DFT results

Q: What does ωB97M-V//r²SCAN+rVV10 give for the reaction O-H* + HfCl4 → O-HfCl3* + HCl on a-SiO2 (4.1 OH/nm²) (slab cell with a surface area of 1.45 nm²) (remark: r2SCAN+rVV10 missed its lab check on barriers; one patch of a glass that a learned potential made; the slab has a lower form)?
A: The transition-state energy relative to the adsorbed state is 0.72 eV and the transition-state level, with the zero of energy at the separated reactants is -0.72 eV.

Q: What does r²SCAN+rVV10 give for HBr/Si(100) at a coverage of 5.1 HBr per nm², starting from the clean p(2×2) buckled-dimer surface (A = 1.18 nm² per surface cell) (remark: a rebuilt layer, which a real surface needn't reach)?
A: The no. of broken back bonds (whole cell) is 2.

Q: What does RPBE//rev-vdW-DF2 give for the reaction Rh(PF3)2* → Rh(PF3)* + PF3* on Rh(211) (remark: the saddle is mainly another motion than the bond's breaking)?
A: The Ea from the adsorbed reactant is 0.11 eV.

Q: What does HSE06 on r²SCAN geometries give for an O atom (bonded to 1 In, 1 Ga and 2 Zn; 3.43 Å from the defect) at an O vacancy holding one H (charge -1; as H on metal; the missing O was bonded to 1 Ga and 2 Zn; nearest metals Zn at 1.3 Å, Zn at 1.6 Å, Ga at 1.7 Å, In at 3.1 Å and Zn at 3.5 Å) in low-density a-InGaZnO4 (ρ = 5.24 g/cm³) (remark: such values missed their lab check; a learned potential made the glass; metals trap two of the electrons, and in HSE06 such forms are almost never as stable as charge +1)?
A: The ¹⁷O QCC (C_Q) is 2.67 MHz.

Task: estimate the DD-PBE0 on HSE06 geometries result for phosphorus at the oxygen position in m-hafnium oxide (charge +2, spin 1/2, on the O site with 3 Hf at a mean 2.08 Å, about C1 symmetry, nucleus: O with 3 Hf at 2.07 to 2.17 Å and 1 P at 2.36 Å, 2.36 Å from the atom with the most spin) (remark: this charge is never the stable one).
Answer: isotropic ¹⁷O HFCC -20.0 MHz, oxygen-17 anisotropic hyperfine constant b, defined by A∥ = a + 2b -8.87 MHz, ¹⁷O nuclear quadrupole coupling e²Qq/h 1.69 MHz and N↑ − N↓ in the atom's Voronoi cell 0.055 electrons

Q: What does optB88-vdW//rev-vdW-DF2 give for the reaction W(N(CH3)2)* + O* → W(CH3NCH2)* + OH* on W(110) (remark: the same calculation in rev-vdW-DF2 missed its lab check)?
A: The ΔE‡ from the separately adsorbed reactants is 1.81 eV.

Q: What does r²SCAN + Landauer transport give for asymmetric Σ75 boundary between bcc Mo grains with (3 -4 0) and (2 -11 10) boundary planes, misorientation 52.2°, with an interstitial C atom (position 3 in the MLIP stability order of 140 sites (most stable = 1), coverage of 0.67 solute atoms per nm²) (remark: this method missed its lab check on pure metals' clean boundaries)?
A: The solute contribution to the specific grain boundary resistance is 0.024 fΩ m², the RA is 0.969 fΩ m², the average reflection probability R for electrons incident from the (3 -4 0) grain is 53.6 %, the average reflection probability R for electrons incident from the (2 -11 10) grain is 52.9 % and the Landauer conductance per unit area is 0.5501 ×10¹⁵ S/m².

Task: estimate the HSE06 on r²SCAN geometries result for a Zn atom (bonded to 4 O; 2.87 Å from the defect) at an O vacancy holding one H (charge +1; as H on metal; the missing O was bonded to 2 Ga and 1 Zn; nearest metals Ga at 1.7 Å, Zn at 2.9 Å, Ga at 3.0 Å, Zn at 3.4 Å and Zn at 3.4 Å) in amorphous Ga-Zn oxide (Ga:Zn = 1:2) (remark: such values missed their lab check; a learned potential made the glass; the sign means little, as η is near 1).
Answer: QCC C_Q for Zn-67 10.0 MHz

Task: estimate the RPBE on rescaled rev-vdW-DF2 geometries result for near-surface B diffusion into the Si-terminated CoSi2(111) slab (B areal density 2.0 nm⁻², initial state: most stable surface site, final state: most stable subsurface site no deeper than 2.58 Å) (remark: not checked against measurements; the thin clean slab is slightly more stable with its upper planes slid).
Answer: energy barrier for the entire pathway, neglecting zero-point vibrational energy 1.36 eV

Task: estimate the r²SCAN+rVV10 result for dicobalt hexacarbonyl tert-butylacetylene adsorbed on fluorinated monoclinic ZrO2(-111), with 18.0 F per nm² (coverage 0.75 per nm², intact) (remark: the surface is metastable, as it has a lower form).
Answer: surface preparation energy (distortion to the adsorption geometry) 0.21 eV, deformation energy of the adsorbate 0.14 eV, interaction term of the adsorption energy, with adsorbate and surface in their deformed geometries -1.27 eV and nonlocal dispersion contribution to the adsorption energy -0.72 eV

Task: estimate the HSE06 on r²SCAN geometries result for 3C-SiC (F-43m) with B on 3.7% of the Si sites (1.8×10²¹ cm⁻³) (periodic array of neutral dopants, at the undoped r2SCAN lattice, no spin-orbit coupling) (remark: this method missed its lab check).
Answer: m*h,opt 0.675 m₀ and intraband plasma frequency 1.91 eV

Q: What does harmonic transition-state theory on r²SCAN+rVV10//rev-vdW-DF2 give for the reaction Cu(iPr-amd)* → Cu* + iPr-amd* on Al-terminated θ-CuAl2(001) (iPr-amd: N,N'-diisopropylacetamidinate) (remark: the same calculation in rev-vdW-DF2 missed its lab check on barriers; the saddle has no imaginary mode on a rigid slab)?
A: The log10(kf/s⁻¹) at 200 °C is 4.6, the log10(kf/s⁻¹) at 300 °C is 6.0, the log10(kf/s⁻¹) at 400 °C is 7.0 and the log10 of the fraction of gas-phase collisions with the surface that lead to reaction at 300 °C is 0.0.